Calculated properties

| formula | symmetry | case | functional | remark | result |
|---|---|---|---|---|---|
| (10-10) surface of α-quartz SiO2 bearing 7.6 vicinal silanols per nm² | - | band of the Si-O stretch of OH bonded to Si (mixed with the motion of the slab's own bonds; bend of OH bonded to Si; the 2nd highest in wavenumber of 3 such; 2 modes per cell) at the reacting site after the step O-H* + HfCl4 → O-HfCl3* + HCl, in-plane cell area of 1.3 nm² | rev-vdW-DF2 | such values missed their lab check in r2SCAN+rVV10; the product may have lower forms; less sure, as it couples to atoms that were held | intensity-weighted mean harmonic frequency 906 cm-1 |
| amorphous indium gallium zinc oxide with an atomic ratio of In:Ga:Zn = 1:4:1 | - | O atom (bonded to 2 In and 2 Ga; 3.02 Å from the defect) at an O vacancy holding one H (charge +1; as H on metal; the missing O was bonded to 1 In, 2 Ga and 1 Zn; nearest metals Ga at 1.8 Å, In at 2.3 Å, Ga at 2.8 Å, Zn at 2.9 Å and Zn at 3.2 Å) | LAK on r2SCAN geometries | such values missed their lab check; a learned potential made the glass; the sign means little, as η is near 1 | ¹⁷O QCC (C_Q) 1.55 MHz |
| amorphous indium gallium zinc oxide with an atomic ratio of In:Ga:Zn = 3:1:1 | - | O atom (bonded to 3 In and 1 Zn at 2.00 to 2.28 Å), quenched structure 5, no defects | HSE06 on r2SCAN geometries | such values missed their lab check; a learned potential made the glass | ¹⁷O QCC (C_Q) -1.60 MHz |
| amorphous indium gallium zinc oxide with an atomic ratio of In:Ga:Zn = 1:1:2 | - | O atom (neighbours Zn at 1.96 Å (which has 3 O), Ga at 2.03 Å (3 O), In at 2.13 Å (5 O), Zn at 2.19 Å (4 O); 2.96 Å from the defect) at an O vacancy (charge 0; the missing O was bonded to 2 In, 1 Ga and 1 Zn; nearest metals Ga at 1.6 Å, In at 1.9 Å, Zn at 2.3 Å, In at 2.7 Å and Ga at 3.0 Å) | r2SCAN ΔSCF | not checked against measurements; a learned potential made the glass; includes a lasting rearrangement of the glass | ΔEB(O 1s) with respect to the pristine-film O average 0.09 eV |
| HfB2 (hafnium diboride) | P6/mmm | Mo on the Hf site (Mo_Hf), chemical potentials bounded by the elemental phases or spontaneous vacancy formation, competing compounds not considered | RPBE on r2SCAN geometries | not checked against measurements; may not be converged with the cell's size | defect formation energy of dissolved Mo, Hf-rich chemical potentials, bulk Mo reference 2.30 eV; defect formation energy of dissolved Mo, B-rich chemical potentials, bulk Mo reference -0.64 eV |
| C substituting for O, with H added, near the a-HfO2/a-InGa3Zn2O8 interface | - | in the amorphous InGa3Zn2O8, 6.8 Å away from interface 2 | HISS | one site in one model; the defect moves or rebonds away from this site; an unsure charge correction; the passivant doesn't stay bonded at the defect; includes a wider rearrangement of the stack; not checked against measurements | detachment energy of hydrogen as a free atom when the Fermi level lies at the valence band edge of amorphous InGa3Zn2O8 5.70 eV; hydrogen binding energy (positive when bound, relative to the free atom) for a midgap Fermi level in amorphous InGa3Zn2O8 3.79 eV |
| Cu(NH3)(H2O)5³⁺ (aq) | - | octahedral coordination, spin triplet | ωB97M-V/SMD//B3LYP-D4 with 12 explicit outer waters | a structure keeps a stray imaginary mode | total intrinsic atomic orbital (IAO) charge on the outer waters 0.87 e |
| AlN (aluminum nitride) | P63mc | interstitial nitrogen at an a-type threading edge dislocation (TED), Burgers vector 1/3⟨11-20⟩, line along [0001], glide plane (1-100), core structure: 4 ring, one defect per 10.0 Å of line | r2SCAN | - | separation between the most favourable binding site and the centre of the dislocation core in charge state -1 0.3 Å; Voronoi excess volume, before segregation, of its most favourable core site at charge -1 7.8 % |
| NiSi2 | Fm-3m | fluorite-type structure, in shear on (001) along [100], other stresses relaxed | r2SCAN | - | frequency of the softest non-translational phonon mode in a small supercell under 17.5% shear strain (negative values denote imaginary modes) 2.67 THz |
| Ni at the Σ11 [1-10] symmetric tilt grain boundary with (332) boundary plane in fcc Cu | - | GB solute coverage = 0.83 atoms nm⁻² | RPBE | the same calculation in r2SCAN missed its lab check; the solute's site lies off the boundary plane | solute segregation energy from its most stable site in bulk Cu to the most favourable segregation site (negative for exothermic segregation) 0.00 eV |
| initially clean Ru(0001) after adsorption of 7.9 I atoms per nm² | - | surface area of 0.76 nm² per cell | r2SCAN+rVV10 | from a provisional projection | mean I-Ru ICOHP for added iodine bonded to 2 Ru -1.86 eV; ⟨ICOBI⟩(I–Ru), added I, CN_Ru = 2 0.34 |
| clean (-111)-oriented monoclinic HfO2 surface | - | C atom (bonded to 3 H and Al, and to Hf of the surface) of intact adsorbed AlMe3, adsorbed at an areal density of 0.76/nm² | HSE06 ΔSCF on r2SCAN+rVV10 geometries | its lab check passed, but had no case like this | C 1s binding energy (referenced to the vacuum level of the adsorbate-free surface, calibrated to one measured line) 288.66 eV |
| aqueous equilibrium [Ni(C2H4NO2)2(H2O)2] + C2H4NO2⁻ ⇌ [Ni(C2H4NO2)3]⁻ + 2 H2O | - | ligand, in any protonation state: glycinate | r2SCAN-D4/SMD//B3LYP-D4 with 12 explicit outer waters | the same calculation in ωB97M-V/SMD missed its lab check; the method's mean absolute error on like measurements is 2.9 log units | log₁₀ K_bind (25 °C) 6.7 |
| cubic diamond (carbon) | - | Si–B defect pair (Si_C–B_C), charge +1, C3v symmetry, atom: the defect's B, with 3 C and 1 Si as neighbours | r2SCAN | - | on-site force constant along the stiffest axis (all other atoms fixed) 42.9 eV/Å²; middle eigenvalue of the on-site force-constant matrix with all other atoms held fixed 42.4 eV/Å²; on-site force constant along the softest direction (all other atoms fixed) 27.4 eV/Å² |
| bare W(110) | - | band of the Si-C stretch of CH3 bonded to Si (one mode per cell) at the reacting site after the step SiMe3(NMe2) → SiMe3* + NMe2*, 1.1 nm² cell | r2SCAN+rVV10 | such values missed their lab check in r2SCAN+rVV10; the product may have lower forms | harmonic vibrational wavenumber ν̃ 656 cm-1 |
| TaN (tantalum nitride) | P-6m2 | cleavage fracture on a (10-10) plane decorated with Cu_Ta substitutional defects, WC-type, Cu areal density 2.95 nm⁻² = 1 per 4 primitive cells of the cleavage plane, neutral cell, 1.70 Å interlayer cut, one side N-terminated and the other Ta-terminated, Cu ending up on the relaxed Ta side | r2SCAN | r2SCAN probably overstates the clean faces' magnetism | Bader charge on Cu 0.26 e; d_min(Cu-N) 2.284 Å; vertical position of Cu with respect to the outermost host atom (positive outward) -0.77 Å |